Computed values

| Formula | Symmetry | Functional | Remark | Result |
|---|---|---|---|---|
| LaNi₂Ge₂ | I4/mmm, No. 139 | GGA-PBEsol | - | density 7.90 g/cm³; states at Fermi level 0.84 per eV per atom |
| half-Heusler YNiSb | - | HSE | - | computed least direct gap 1.53 eV |
| VMo₃S₇ | R3, No. 146 | r²SCAN | the magnetic order is undecided | largest atomic moment 2.28 μB; magnetisation 0.00 T; lead of parallel spins over the best other order -1 meV per magnetic atom |
| GaN, doped with 10^15 cm⁻³ Mg, grown at 800 °C with anion share 1 and 10^0 bar of hydrogen, annealed at 800 °C | - | VASP (PBEsol with hybrid band edges) | hydrogen from H2 or its compound with the anion, whichever gives it the lower chemical potential | acceptor level 0.529 eV |